isolated Cl₂ molecule on an unsupported 1H-MoS₂ monolayer containing a vacancy of one Mo together with all six of its S neighbours; RPBE-D3(0) on r²SCAN+rVV10 geometries (remark: r2SCAN+rVV10 missed its lab check on the few such cases measured; the empty opening is metastable; one such state, which may not be the lowest); dissociative chemisorption energy relative to the free gas molecule -6.09 eV